[MACE-MPA-0 (machine-learned potential)] In₄Ti₅ (No. 139), (110) face, 21.4 Å thick layer: surface energy = 1.24 J/m^2
[LDA] AsTiV (No. 129), (100) face, 10.6 Å thick layer (remark: doubtful: it includes the strain energy of another functional's geometry): surface energy = 2.35 J/m^2
[rSCAN] Pb₅STe₄ (No. 166), (112̄0) face, 4.5 Å thick layer (remark: doubtful: it includes the strain energy of another functional's geometry): surface energy = 0.21 J/m^2
[r²SCAN] BiO₄P (No. 63), (100) face, 3.5 Å thick layer: surface energy = 0.45 J/m^2
[WC] InSbTe₂ (No. 160), (112̄0) face, 4.3 Å thick layer (remark: doubtful: it includes the strain energy of another functional's geometry): surface energy = 0.30 J/m^2
[MEAM (force field)] Al₅Co₄Ni (No. 123), (101) face, 11.0 Å thick layer: surface energy = 2.05 J/m^2
[GGA-PBEsol] Cs₂O₆PdTe (No. 164), (112̄0) face, 12.8 Å thick layer: surface energy = 0.24 J/m^2
[GGA-PBEsol] AgAu (No. 51), (001) face, 15.0 Å thick layer: surface energy = 1.04 J/m^2
[r²SCAN] Li₅N₄Re (No. 59), (010) face, 6.7 Å thick layer (remark: doubtful: it includes the strain energy of another functional's geometry): surface energy = 1.05 J/m^2
[HSE] AlCuMg₂ (No. 99), (110) face, 6.4 Å thick layer (remark: doubtful: it includes the strain energy of another functional's geometry): surface energy = 0.87 J/m^2
[HSE] GeIr₂LaSi (No. 107), (100) face, 8.3 Å thick layer (remark: doubtful: it includes the strain energy of another functional's geometry): surface energy = 1.70 J/m^2
[HSE] YbCuBi (P63mc), (10-10) surface, 7.9 Å film (remark: doubtful: it includes the strain energy of another functional's geometry): surface energy = 0.91 J/m^2
[LDA] TlSe-type TlInTe2 (I4/mcm), (101) surface, 5.4 Å film (remark: doubtful: it includes the strain energy of another functional's geometry): surface energy = 0.27 J/m^2
[LAK] LaP₂Sb (No. 8), (010) face, 11.9 Å thick layer (remark: doubtful: it includes the strain energy of another functional's geometry): surface energy = 0.74 J/m^2
[r²SCAN] Pd₂Sc₂Sn (No. 166), (0001) face, 9.8 Å thick layer: surface energy = 1.36 J/m^2
[PET-MAD-S 1.6 (machine-learned potential)] BeCN₂ (No. 119), (100) face, 5.9 Å thick layer: surface energy = 0.39 J/m^2
[PET-MAD-S 1.6 (machine-learned potential)] TiV2N (P4/nmm), (100) surface, 9.0 Å film: surface energy = 2.96 J/m^2
[PET-MAD-S 1.6 (machine-learned potential)] CsSnSb (C2/m), (110) surface, 8.4 Å film: surface energy = 0.35 J/m^2
[HSE] I₄SeTl₂ (No. 139), (101) face, 11.7 Å thick layer: surface energy = 0.04 J/m^2
[PBEsol+SOC] Cl₃MnTl (No. 62), (001) face, 7.2 Å thick layer (remark: doubtful: it includes the strain energy of another functional's geometry): surface energy = 0.11 J/m^2
[PET-MAD-S 1.6 (machine-learned potential)] CdS₄Zn₃ (No. 8), (010) face, 9.6 Å thick layer: surface energy = 0.44 J/m^2
[HSE] Bi₂CoTi₄ (No. 140), (101) face, 10.9 Å thick layer (remark: doubtful: it includes the strain energy of another functional's geometry): surface energy = 1.59 J/m^2
[SevenNet-l3i5 (machine-learned potential)] CoNi₂Ta (No. 119), (100) face, 7.2 Å thick layer: surface energy = 2.14 J/m^2
[HSE] MoNb₂W₂ (No. 42), (110) face, 9.1 Å thick layer (remark: doubtful: it includes the strain energy of another functional's geometry): surface energy = 3.29 J/m^2
[GGA-PBEsol] Al₅Ni₂TaTi₂ (No. 127), (100) face, 17.2 Å thick layer: surface energy = 1.78 J/m^2
[LDA] baddeleyite O₂Ti, (010) face, 9.7 Å thick layer (remark: doubtful: it includes the strain energy of another functional's geometry): surface energy = 2.53 J/m^2 [measured: O2Ti (rutile, P42/mnm): mean surface energy = 2.2 J/m² (surface enthalpy)]
[GGA-PBEsol] Cs₂I₃K (No. 164), (101̄0) face, 13.6 Å thick layer: surface energy = 0.20 J/m^2
[SevenNet-0 (machine-learned potential)] CrMo₄Ta₃ (No. 123), (110) face, 11.1 Å thick layer: surface energy = 2.53 J/m^2
[GGA-PBEsol] B₂Co₂Pr (No. 139), (101) face, 9.9 Å thick layer (remark: doubtful: the run may have ended in a false, metastable or unconverged electronic or spin state): surface energy = 2.66 J/m^2
[LDA] Cu₂HgSeSiTe₃ (No. 8), (010) face, 4.3 Å thick layer (remark: doubtful: it includes the strain energy of another functional's geometry): surface energy = 0.47 J/m^2
[GGA-PBEsol] La₂PtSi₂ (No. 12), (010) face, 6.4 Å thick layer: surface energy = 1.44 J/m^2
[GGA-PBEsol] Al₃PtTaTi (No. 38), (110) face, 8.2 Å thick layer: surface energy = 2.21 J/m^2